Simulation summary

Formula & Symmetry & Functional & Result \\
\hline
Mg5Al2Sn & I4/mcm, #140 & r²SCAN & interband contribution to ε_2 at 0.5 eV 103; interband contribution to ε_2 at 0.75 eV 81; interband contribution to ε_2 at 1 eV 62; interband contribution to ε_2 at 1.25 eV 48; interband contribution to ε_2 at 1.5 eV 35; interband contribution to ε_2 at 2 eV 23 \\
ZrNi5Si & P4/mmm, #123 & r²SCAN & interband contribution to ε_2 at 3 eV 16; interband contribution to ε_2 at 5 eV 10 \\